InGa4P5 (I-4m2) was studied in DFT-PBEsol, where its lowest optical phonon at the zone centre (negative if imaginary) equals 61.97 cm⁻¹.
Within PBEsol+D3(BJ), beta-O3Te (-4.5% biaxial strain in the (11-20) plane) is found to have a lowest optical phonon at the zone centre (negative if imaginary) of 192.6 cm⁻¹, a mean electronic relative permittivity of 5.039 and a long-wavelength refractive index (mean over directions) of 2.245.
the Ta-Nb-Ti compound TaNbTi (Imma) was studied in DFT-PBEsol, where its lowest optical phonon at the zone centre (negative if imaginary) equals 86.30 cm⁻¹.
ordered In0.6Ga0.4As (R3m) (+1.5% biaxial strain in the (0001) plane) was studied in DFT-PBEsol, where its lowest optical phonon at the zone centre (negative if imaginary) equals 33.06 cm⁻¹.
Within HSE12s, the Ag-Zn compound Ag2Zn (I4/mmm) (+2.4% biaxial strain in the (100) plane, other dimensions held) is found to have a lowest optical phonon at the zone centre (negative if imaginary) of 76.07 cm⁻¹.
Within DFT-PBEsol, the Mo-Nb-W compound Mo8NbW (P-1) is found to have a lowest optical phonon at the zone centre (negative if imaginary) of 144.7 cm⁻¹.
BClN2Sr2 (R-3m) was studied in BEEF-vdW, where its lowest optical phonon at the zone centre (negative if imaginary) equals 51.09 cm⁻¹.
Within MACE-MPA-0 (machine-learned potential), the Ti-Rh-Al compound TiRhAl (P6_3/mmc) is found to have a lowest optical phonon at the zone centre (negative if imaginary) of -114.6 cm⁻¹.
Within SevenNet-l3i5+D3(BJ) (machine-learned potential), the gallium sulfide GaS (Fmm2) is found to have a lowest optical phonon at the zone centre (negative if imaginary) of 55.19 cm⁻¹.
Nb2MoRu4Ir (P4/mmm) was studied in DFT-PBEsol, where its lowest optical phonon at the zone centre (negative if imaginary) equals 116.7 cm⁻¹, its resistivity from phonons at 300 K (in the basal plane) equals 21.63 μΩ cm, its resistivity from phonons at 300 K (along c) equals 25.25 μΩ cm, its electron-phonon coupling constant λ equals 0.922 and its electrons' mean free path at 300 K equals 3.379 nm.
Within PBEsol+U, SrCrF6 (P312) (on the lattice of SrMoF6) is found to have a lowest optical phonon at the zone centre (negative if imaginary) of 64.80 cm⁻¹.
Within DFT-HSE06, Al2B2GaP5 (Cm) is found to have a lowest optical phonon at the zone centre (negative if imaginary) of 109.2 cm⁻¹.
Within SevenNet-l3i5 (machine-learned potential), the Zr-Ni-Cu-Al compound ZrNiCuAl (P-6m2) is found to have a lowest optical phonon at the zone centre (negative if imaginary) of 97.96 cm⁻¹.
Within DFT-r2SCAN, As2In4PSb (I-4) (+1% biaxial strain in the (001) plane) is found to have a lowest optical phonon at the zone centre (negative if imaginary) of 53.19 cm⁻¹.
Within DFT-HSE06, the potassium barium tin iodide K2BaSnI6 (R3) (+1.6% uniaxial strain along [11-20], other dimensions held) is found to have a lowest optical phonon at the zone centre (negative if imaginary) of 28.87 cm⁻¹.
Within PET-OMat-S (machine-learned potential), CCuNb2S2 (P3m1) (-0.5% biaxial strain in the (11-20) plane) is found to have a lowest optical phonon at the zone centre (negative if imaginary) of 84.35 cm⁻¹.
Within DFT (LDA), ordered AuCd0.5Zn0.5 (P4/mmm) is found to have a lowest optical phonon at the zone centre (negative if imaginary) of 69.53 cm⁻¹.
AlGaS2Se (Cm) was studied in DFT-PBEsol, where its lowest optical phonon at the zone centre (negative if imaginary) equals 82.75 cm⁻¹, its mean electronic relative permittivity equals 6.163 and its long-wavelength refractive index (mean over directions) equals 2.483.
the gold silver indium oxide AuAgIn2O4 (P-6m2) (at 4 GPa) was studied in PET-OMat-S (machine-learned potential), where its lowest optical phonon at the zone centre (negative if imaginary) equals 21.34 cm⁻¹.
BeLi2Cl4 (I-42m) was studied in DFT-HSE06, where its lowest optical phonon at the zone centre (negative if imaginary) equals 75.91 cm⁻¹.
the strontium magnesium carbide SrMgC4 (Cmmm) was studied in DFT-PBEsol, where its lowest optical phonon at the zone centre (negative if imaginary) equals -168.3 cm⁻¹, its mean electronic relative permittivity equals 3.748 and its long-wavelength refractive index (mean over directions) equals 1.936.
Within DFT-PBEsol, the Sc-Hf-Zr compound ScHfZr3 (Cm) (+0.8% biaxial strain in the (001) plane) is found to have a lowest optical phonon at the zone centre (negative if imaginary) of 92.03 cm⁻¹.
Within DFT-r2SCAN, the beryllium mercury zinc sulfide BeHgZnS3 (Imm2) (+0.75% biaxial strain in the (100) plane) is found to have a lowest optical phonon at the zone centre (negative if imaginary) of 33.10 cm⁻¹, a mean electronic relative permittivity of 6.280 and a long-wavelength refractive index (mean over directions) of 2.506.
Hg2S2Te3Zn3 (R3m) (-0.5% biaxial strain in the (10-10) plane) was studied in Stillinger-Weber (force field), where its lowest optical phonon at the zone centre (negative if imaginary) equals 29.53 cm⁻¹.